{"compound": "Zr6FeSb2", "space_group": "P31m", "method": "r2SCAN", "mean density of states in a window of roughly ±0.4 eV centred on EF [states/eV per atom]": 0.914}
{"compound": "Mg2Sc3Ni2", "space_group": "Cmmm", "system": "(110) surface, 10.8 Å film", "method": "r2SCAN", "net spin moment [μ_B/atom]": 0.12}
{"compound": "Sr2Pt3AgSn4", "space_group": "P-4m2", "system": "Pd substituting for Pt (4-fold site), 1 in 12", "method": "WC", "mean density of states in a window of roughly ±0.4 eV centred on EF [states/eV per atom]": 0.463}
{"compound": "ScRhCu2 (100)", "space_group": "No. 139", "system": "slab thickness = 3.7 Å", "method": "r2SCAN", "average nearest-neighbor distance [Å]": 2.457, "film thickness (nucleus to nucleus) [Å]": 2.448, "minimum nearest-neighbour distance [Å]": 2.438}
{"compound": "Hf3TiS4Se4", "space_group": "No. 6", "method": "rVV10", "volume [Å³/atom]": 23.6}
{"compound": "Ir2AuZn4", "space_group": "Cmmm", "system": "Cd substituting for Zn (11-fold site), 1 in 16", "method": "r²SCAN+SOC", "remark": "doubtful: it includes the strain energy of another functional's geometry", "substitutional energy [eV]": 0.65}
{"compound": "Al5As3Sb2", "space_group": "No. 8", "method": "PBEsol", "remark": "doubtful", "electron effective mass m* [m0]": 0.34}
{"compound": "TiTaSi", "system": "(100) film, about 11 Å thick (on the ordered crystal's own axes), with Hf for the outermost Ti", "method": "MS0", "mean density of states in a window of roughly ±0.2 eV centred on EF [states/eV per atom]": 0.709}
{"compound": "Ti6PtGe2", "space_group": "No. 189", "system": "neutral antisite titanium on the germanium sublattice (TiGe), vs. pure elements, 27 atoms/cell", "method": "BEEF-vdW", "remark": "doubtful: it includes the strain energy of another functional's geometry", "E_form [eV]": 2.12}
{"compound": "ScRuPtSn (100)", "space_group": "No. 119", "system": "slab thickness = 4.3 Å", "method": "optB88-vdW", "remark": "doubtful: it includes the strain energy of another functional's geometry", "surface energy per unit area [J/m^2]": 1.45}
{"compound": "Zr2Ti3RuN6", "space_group": "C2/m", "system": "(010) surface, 9.2 Å film", "method": "HSE06", "electron work function [eV]": 2.74}
{"compound": "NiCuAl3", "space_group": "P3m1", "system": "Fe substituting for Ni, 25% Fe", "method": "r2SCAN", "mean density of states in a window of roughly ±0.4 eV centred on EF [states/eV per atom]": 0.251}
{"compound": "La8P3NS3", "space_group": "R-3m", "method": "PBEsol", "mean density of states in a window of roughly ±0.4 eV centred on EF [states/eV per atom]": 0.602}
{"compound": "FeB-type TiSi", "space_group": "Pnma", "method": "PET-OMAD-S (machine-learned potential)", "heat of formation [eV/atom]": -0.86, "measured": "formation enthalpy -39.2 kcal/mol (298 K)"}
{"compound": "PdSnSe2", "space_group": "R-3m", "system": "(11-20) surface, 5.9 Å film", "method": "rVV10", "mean density of states in a window of roughly ±0.2 eV centred on EF [states/eV per atom]": 0.620}
{"compound": "CaLa4Te5", "space_group": "No. 139", "method": "PBEsol", "volume [Å³/atom]": 32.3}
{"compound": "HfNiSi3", "space_group": "Cmmm", "method": "PBEsol", "mean density of states in a window of roughly ±0.2 eV centred on EF [states/eV per atom]": 0.203, "G_VRH [GPa]": 95.54, "polycrystalline Young's modulus (Hill) [GPa]": 239.5, "ν (Hill average)": 0.254, "vL (polycrystal) [km/s]": 6.282, "aggregate shear-wave velocity VS [km/s]": 3.610}
{"compound": "Hf2AgCu (110)", "space_group": "No. 99", "system": "slab thickness = 9.4 Å", "method": "HSE06", "remark": "doubtful: it includes the strain energy of another functional's geometry", "surface energy per unit area [J/m^2]": 1.82}
{"compound": "MgRh2Si", "space_group": "Fm-3m", "system": "(110) surface, 8.4 Å film", "method": "MACE-MPA-0 (machine-learned potential)", "surface energy per unit area [J/m^2]": 1.38}
{"compound": "ScInGaN3", "space_group": "Cc", "system": "neutral In vacancy, 36-atom cell", "method": "HISS", "calculated energy gap between occupied and unoccupied states [eV]": 2.021, "net μ_spin per cell [μB]": 3, "maximum atom-resolved spin moment [μB]": 0.700}
{"compound": "Mn2ZrWO8 (100)", "space_group": "No. 65", "system": "slab thickness = 9.7 Å", "method": "PBEsol", "remark": "not the ground state", "electron work function [eV]": 5.52}
{"compound": "Mo3VS6Se2", "space_group": "P3m1", "system": "neutral S vacancy (site 3 of 6), 36-atom cell", "method": "LDA", "mean density of states in a window of roughly ±0.4 eV centred on EF [states/eV per atom]": 0.263, "electron spin polarization in an energy window around EF [%]": -8.64, "net μ_spin per cell [μB]": 1.682, "maximum atom-resolved spin moment [μB]": 0.655}
{"compound": "BaTaSe3", "space_group": "No. 194", "system": "potassium-on-barium substitution (KBa), 1/6 substitution", "method": "r2SCAN", "mean density of states in a window of roughly ±0.4 eV centred on EF [states/eV per atom]": 0.207}
{"compound": "Mg2ZnHgSi4As8", "space_group": "Pm", "method": "HSE06", "remark": "doubtful: it includes the strain energy of another functional's geometry", "energy of mixing ΔE_mix (reference states: MgHgSi2As4 and MgZnSi2As4, both in space group Ama2) [meV atom⁻¹]": 2.526}